DFT results

r2SCAN-D4 run on Sn in OFF-type silica with 4 Ge finished: host–guest binding energy for H₂O = 78.2 kJ mol⁻¹, ρ = 1.92 g/cm^3, largest free sphere diameter = 6.0 angstrom